formula & symmetry & case & method & remark & result \\
\hline
GeSiO4 & Cmmm & (010) surface, 6.1 Å film & DFT-PBE & - & surface energy 0.72 J/m2 \\
(11-20)-oriented TaNaN2 surface & R-3m & 7.8 Å thick film & DFT-PBEsol & - & electron affinity 2.87 eV \\
D019 AlMg3 & - & - & MEAM (force field) & - & volume 21.5 Å³/atom \\
PtHf4S8Se2 & Cm & - & r2SCAN+D3(BJ)-ATM & doubtful & hole mass (harmonic mean over directions) 0.407 m_e \\